Computed values

gaseous GeH2(OH2), name: aquadihydridogermanium | ωB97X-D3(BJ) | shortest Ge-H distance (center to ligand) 1.589 Å | longest Ge-H distance (center to ligand) 1.599 Å | Ge-O distance 2.252 Å | H-Ge-H angle 92 degrees | smallest H-Ge-O angle 85 degrees | largest H-Ge-O angle 86 degrees
amorphous SiO$_2$ surface bearing 4.1 OH groups per nm², bis(2,4-dimethylpentadienyl)ruthenium adsorbed on a full inhibitor layer of (dimethylamino)trimethylsilane (bound by SiMe3(NMe2) + H* → SiC3H9* + C2H7N; 2.8 per nm²), less one molecule per cell,, A = 1.45 nm² per cell | ωB97M-V//r²SCAN+rVV10 (remark: not checked against measurements; one patch of a glass that a learned potential made; the slab has a lower form) | molecular adsorption energy (negative if bound) -0.85 eV
B–C bond cleavage (BC* → B* + C*) on the (211) face of Rh | rev-vdW-DF2 (remark: this method missed its lab check) | activation barrier from the adsorbed reactant 0.53 eV
NHNH on the (0001) surface of ruthenium precovered with 9.8 fluorine atoms per nm², in-plane cell area 1.02 nm² | RPBE//rev-vdW-DF2 (remark: the same calculation in rev-vdW-DF2 missed its lab check on clean surfaces) | adsorption energy (negative if bound) -1.24 eV | change in adsorption energy from the clean surface (positive if weaker) 0.40 eV